DFT results

LAK on r2SCAN geometries gives an H atom (neighbours In at 1.73 Å (which has 4 O); nearest O at 2.83 and 2.94 Å) at interstitial H (charge -1; as H on metal; nearest metals In at 1.7 Å, Ga at 3.1 Å, Ga at 3.5 Å, Zn at 3.7 Å and Ga at 3.7 Å) in amorphous InGaZnO4 of low density (5.24 g/cm³) (remark: such values missed their lab check, which had only other elements; a learned potential made the glass; usually not the lowest form at this charge) a quadrupole coupling C_Q of ²H of 0.061 MHz and a field-gradient asymmetry η of 0.08.